Ge3N8Zr3 (R3, #146)
functional: PBE0
theoretical energy band gap: 4.20 eV